Calculated properties

Q: What does r²SCAN+U give for BaMn2(P2O7)2 (space group P-1) (at 300 K)?
A: The phonon frequency at 50% of cumulative κ_lat (grain size 100 nm) is 87 cm⁻¹ and the phonon frequency at 90% of cumulative κ_lat (grain size 100 nm) is 318 cm⁻¹.

Task: estimate the r²SCAN+rVV10 result for digallium pentatelluride (Ga₂Te₅) (space group Cmc2₁) (600 K).
Answer: phonon frequency at 50% of cumulative κ_lat (grain size 100 nm) 38 cm⁻¹ and phonon frequency at 90% of cumulative κ_lat (grain size 100 nm) 91 cm⁻¹

Q: What does DFT-r2SCAN give for Heusler Fe₂TiGe (300 K)?
A: The phonon frequency at 50% of cumulative κ_lat (grain size 100 nm) is 182 cm⁻¹ and the phonon frequency at 90% of cumulative κ_lat (grain size 100 nm) is 284 cm⁻¹.

Q: What does r²SCAN+U give for Co₃O₂F₄ (space group P2₁/c) (300 K)?
A: The phonon frequency at 50% of cumulative κ_lat (grain size 100 nm) is 103 cm⁻¹ and the phonon frequency at 90% of cumulative κ_lat (grain size 100 nm) is 232 cm⁻¹.

Task: estimate the DFT-r2SCAN result for SbO₂F (space group C2/c) (600 K).
Answer: phonon frequency at 50% of cumulative κ_lat (grain size 100 nm) 95 cm⁻¹ and phonon frequency at 90% of cumulative κ_lat (grain size 100 nm) 257 cm⁻¹

Task: estimate the DFT-r2SCAN result for Cu2ZnSiTe2Se2 (space group Fmm2) (at 300 K).
Answer: phonon frequency at 50% of cumulative κ_lat (grain size 100 nm) 45 cm⁻¹ and phonon frequency at 90% of cumulative κ_lat (grain size 100 nm) 90 cm⁻¹

Task: estimate the DFT-r2SCAN result for DyBi₂O₄Cl (space group P4/mmm) (600 K).
Answer: phonon frequency at 50% of cumulative κ_lat (grain size 100 nm) 69 cm⁻¹ and phonon frequency at 90% of cumulative κ_lat (grain size 100 nm) 342 cm⁻¹

Q: What does DFT-r2SCAN give for the barium lanthanum rhodium oxide Ba₃LaRhO₆ (space group R3̄c) (300 K)?
A: The phonon frequency at 50% of cumulative κ_lat (grain size 100 nm) is 69 cm⁻¹ and the phonon frequency at 90% of cumulative κ_lat (grain size 100 nm) is 203 cm⁻¹.

Q: What does DFT-r2SCAN give for the iron thorium selenide FeTh₂Se₅ (space group C2/c) (300 K)?
A: The phonon frequency at 50% of cumulative κ_lat (grain size 100 nm) is 38 cm⁻¹ and the phonon frequency at 90% of cumulative κ_lat (grain size 100 nm) is 106 cm⁻¹.

Q: What does r²SCAN+rVV10 give for the barium iron sulfide Ba₃FeS₅ (space group Pnma) (300 K)?
A: The phonon frequency at 50% of cumulative κ_lat (grain size 100 nm) is 37 cm⁻¹ and the phonon frequency at 90% of cumulative κ_lat (grain size 100 nm) is 159 cm⁻¹.

Task: estimate the r²SCAN+rVV10 result for the sodium uranium oxide Na₈UO₆ (space group R3̄) (600 K).
Answer: phonon frequency at 50% of cumulative κ_lat (grain size 100 nm) 47 cm⁻¹ and phonon frequency at 90% of cumulative κ_lat (grain size 100 nm) 138 cm⁻¹

Task: estimate the DFT-r2SCAN result for KY2CuS4 (space group Cmcm) (at 300 K).
Answer: phonon frequency at 50% of cumulative κ_lat (grain size 100 nm) 62 cm⁻¹ and phonon frequency at 90% of cumulative κ_lat (grain size 100 nm) 145 cm⁻¹

Q: What does r²SCAN+rVV10 give for gallium telluride (GaTe) (space group R3m) (300 K)?
A: The phonon frequency at 50% of cumulative κ_lat (grain size 100 nm) is 53 cm⁻¹ and the phonon frequency at 90% of cumulative κ_lat (grain size 100 nm) is 83 cm⁻¹.

Task: estimate the DFT-r2SCAN result for the silver chromium tin selenide AgCr₄SnSe₈ (space group F4̄3m) (600 K).
Answer: phonon frequency at 50% of cumulative κ_lat (grain size 100 nm) 42 cm⁻¹ and phonon frequency at 90% of cumulative κ_lat (grain size 100 nm) 113 cm⁻¹

Q: What does r²SCAN+rVV10 give for the yttrium vanadium selenide YVSe₄ (space group P1̄) (600 K)?
A: The phonon frequency at 50% of cumulative κ_lat (grain size 100 nm) is 27 cm⁻¹ and the phonon frequency at 90% of cumulative κ_lat (grain size 100 nm) is 87 cm⁻¹.

Q: What does DFT-r2SCAN give for LaNiBi intermetallic (space group F4̄3m) (300 K)?
A: The phonon frequency at 50% of cumulative κ_lat (grain size 100 nm) is 68 cm⁻¹ and the phonon frequency at 90% of cumulative κ_lat (grain size 100 nm) is 98 cm⁻¹.

Q: What does r²SCAN+rVV10 give for P-copper(I) tetrathiomolybdate (300 K)?
A: The phonon frequency at 50% of cumulative κ_lat (grain size 100 nm) is 62 cm⁻¹ and the phonon frequency at 90% of cumulative κ_lat (grain size 100 nm) is 136 cm⁻¹.

Task: estimate the DFT-r2SCAN result for SmZnPO (space group R3̄m) (600 K).
Answer: phonon frequency at 50% of cumulative κ_lat (grain size 100 nm) 73 cm⁻¹ and phonon frequency at 90% of cumulative κ_lat (grain size 100 nm) 139 cm⁻¹

Task: estimate the DFT-r2SCAN result for Ba₄AlSbO₈ (space group Cmmm) (600 K).
Answer: phonon frequency at 50% of cumulative κ_lat (grain size 100 nm) 61 cm⁻¹ and phonon frequency at 90% of cumulative κ_lat (grain size 100 nm) 360 cm⁻¹

Task: estimate the DFT-r2SCAN result for La₃SbO₇ (space group Cmcm) (300 K).
Answer: phonon frequency at 50% of cumulative κ_lat (grain size 100 nm) 88 cm⁻¹ and phonon frequency at 90% of cumulative κ_lat (grain size 100 nm) 363 cm⁻¹

Task: estimate the DFT-r2SCAN result for Gd₃CuSiS₇ (space group P6₃) (600 K).
Answer: phonon frequency at 50% of cumulative κ_lat (grain size 100 nm) 44 cm⁻¹ and phonon frequency at 90% of cumulative κ_lat (grain size 100 nm) 111 cm⁻¹

Task: estimate the r²SCAN+U result for vanadium dioxide (VO₂) (space group I4/m) (300 K).
Answer: phonon frequency at 50% of cumulative κ_lat (grain size 100 nm) 114 cm⁻¹ and phonon frequency at 90% of cumulative κ_lat (grain size 100 nm) 272 cm⁻¹

Q: What does r²SCAN+rVV10 give for the nickel palladium sulfide NiPdS₄ (space group C2/c) (600 K)?
A: The phonon frequency at 50% of cumulative κ_lat (grain size 100 nm) is 66 cm⁻¹ and the phonon frequency at 90% of cumulative κ_lat (grain size 100 nm) is 162 cm⁻¹.

Task: estimate the r²SCAN+U result for the iron ruthenium oxide FeRuO₄ (space group I4₁md) (300 K).
Answer: phonon frequency at 50% of cumulative κ_lat (grain size 100 nm) 116 cm⁻¹ and phonon frequency at 90% of cumulative κ_lat (grain size 100 nm) 231 cm⁻¹

Task: estimate the r²SCAN+rVV10 result for the chromium vanadium sulfide CrVS₄ (space group P6̄m2) (300 K).
Answer: phonon frequency at 50% of cumulative κ_lat (grain size 100 nm) 131 cm⁻¹ and phonon frequency at 90% of cumulative κ_lat (grain size 100 nm) 221 cm⁻¹

Task: estimate the DFT-r2SCAN result for the barium copper scandium sulfide BaCuScS₃ (space group Cmcm) (300 K).
Answer: phonon frequency at 50% of cumulative κ_lat (grain size 100 nm) 77 cm⁻¹ and phonon frequency at 90% of cumulative κ_lat (grain size 100 nm) 194 cm⁻¹

Task: estimate the DFT-r2SCAN result for sodium metaphosphate (NaPO₃) (space group P1̄) (300 K).
Answer: phonon frequency at 50% of cumulative κ_lat (grain size 100 nm) 80 cm⁻¹ and phonon frequency at 90% of cumulative κ_lat (grain size 100 nm) 669 cm⁻¹

Task: estimate the r²SCAN+U result for CoSc2IrO8 (space group Cmmm) (at 600 K).
Answer: phonon frequency at 50% of cumulative κ_lat (grain size 100 nm) 92 cm⁻¹ and phonon frequency at 90% of cumulative κ_lat (grain size 100 nm) 324 cm⁻¹

Q: What does DFT-r2SCAN give for the lithium plutonium oxide Li₈PuO₆ (space group R3̄) (300 K)?
A: The phonon frequency at 50% of cumulative κ_lat (grain size 100 nm) is 67 cm⁻¹ and the phonon frequency at 90% of cumulative κ_lat (grain size 100 nm) is 223 cm⁻¹.

Q: What does DFT-r2SCAN give for theta-aluminum oxide (600 K)?
A: The phonon frequency at 50% of cumulative κ_lat (grain size 100 nm) is 212 cm⁻¹ and the phonon frequency at 90% of cumulative κ_lat (grain size 100 nm) is 482 cm⁻¹.

Q: What does DFT-r2SCAN give for Sr₂Cu₃O₄Br₂ (space group I4/mmm) (600 K)?
A: The phonon frequency at 50% of cumulative κ_lat (grain size 100 nm) is 79 cm⁻¹ and the phonon frequency at 90% of cumulative κ_lat (grain size 100 nm) is 300 cm⁻¹.

Task: estimate the r²SCAN+rVV10 result for the thallium dysprosium selenide TlDySe₂ (space group R3̄m) (300 K).
Answer: phonon frequency at 50% of cumulative κ_lat (grain size 100 nm) 55 cm⁻¹ and phonon frequency at 90% of cumulative κ_lat (grain size 100 nm) 148 cm⁻¹